crystal	space group	system	theory	remark	lowest plasmon resonance energy (max-conductivity or avg. polarization) [eV]
La2Te	I4/mmm, no. 139	-	r2SCAN+rVV10, for the best-conducting or the mean polarisation	above a zero of ε1 at 2.91 eV that is too damped to count	11.91
Ni3TeSe	R3, no. 146	-	r2SCAN+rVV10, for the best-conducting or the mean polarisation	above a zero of ε1 at 0.44 eV that is too damped to count	19.73
Ti8Al4CN3	P-3m1, no. 164	-	r2SCAN, for the best-conducting or the mean polarisation	above a zero of ε1 at 0.94 eV that is too damped to count	16.10
Sc3NiC4	Immm	-	r2SCAN, for the best-conducting or the mean polarisation	above a zero of ε1 at 1.45 eV that is too damped to count	13.12
La3InC	Pm-3m, no. 221	wavelength: 555, thickness: 200	PBEsol, for the best-conducting or the mean polarisation	above a zero of ε1 at 0.82 eV that is too damped to count	7.27
ZrCuSn2	P4/nmm, no. 129	wavelength: 633, thickness: 10	r2SCAN, for the best-conducting or the mean polarisation	above a zero of ε1 at 1.02 eV that is too damped to count	15.19
La2Cu2Sn	Cmmm	-	r2SCAN, for the best-conducting or the mean polarisation	above a zero of ε1 at 1.91 eV that is too damped to count	12.14
Nb6Zn7	R-3m	-	r2SCAN, for the best-conducting or the mean polarisation	above a zero of ε1 at 0.17 eV that is too damped to count	17.60
SrRu2O8	R-3, no. 148	-	r2SCAN, for the best-conducting or the mean polarisation	-	0.70
Ba2TaNb4O9	P4/mmm, no. 123	-	r2SCAN, for the best-conducting or the mean polarisation	above a zero of ε1 at 0.90 eV that is too damped to count	13.49
Ba3ZnAl4	P63mc	-	r2SCAN, for the best-conducting or the mean polarisation	above a zero of ε1 at 0.51 eV that is too damped to count	10.20
Zr5Bi	R32, no. 155	-	r2SCAN, for the best-conducting or the mean polarisation	above a zero of ε1 at 0.31 eV that is too damped to count	16.49
BaSr8Ca4	I4/m	-	r2SCAN, for the best-conducting or the mean polarisation	-	7.78
Bi2InS4	R-3m, no. 166	-	r2SCAN+rVV10, for the best-conducting or the mean polarisation	above a zero of ε1 at 0.44 eV that is too damped to count	16.73
Nb4GaC3	P63/mmc, no. 194	-	r2SCAN+rVV10, for the best-conducting or the mean polarisation	above a zero of ε1 at 0.86 eV that is too damped to count	18.19
Nb3WSe2S6	Imm2, no. 44	-	r2SCAN, for the best-conducting or the mean polarisation	-	0.97
CaAu2	Imma, no. 74	-	r2SCAN+rVV10, for the best-conducting or the mean polarisation	above a zero of ε1 at 1.68 eV that is too damped to count	8.23
Ti2Nb5Mo4	I4/mmm	-	r2SCAN, for the best-conducting or the mean polarisation	above a zero of ε1 at 3.36 eV that is too damped to count	10.98
Y3Ge2	P4/mbm, no. 127	-	r2SCAN, for the best-conducting or the mean polarisation	above a zero of ε1 at 0.59 eV that is too damped to count	14.86
SrSc2O2	I4/mmm	wavelength: 1550, thickness: 10	PBEsol, for the best-conducting or the mean polarisation	above a zero of ε1 at 2.05 eV that is too damped to count	11.52
Ga3Ge	Fm-3m, no. 225	-	r2SCAN, for the best-conducting or the mean polarisation	-	14.68
Ti3AlC	Pm-3m, no. 221	-	r2SCAN, for the best-conducting or the mean polarisation	above a zero of ε1 at 0.56 eV that is too damped to count	17.03
NbRhGe	Pnma, no. 62	-	r2SCAN, for the best-conducting or the mean polarisation	above a zero of ε1 at 0.14 eV that is too damped to count	21.78
BaAl3Si	I4mm	-	r2SCAN, for the best-conducting or the mean polarisation	above a zero of ε1 at 1.44 eV that is too damped to count	12.41